First-principles data

With r²SCAN+rVV10, we obtain for CaGeTe2 (Pm) a volume of 30.5 Å^3/atom.

With r²SCAN, we obtain for Bi₂InCdRb (Cmme) a volume of 35.8 Å^3/atom.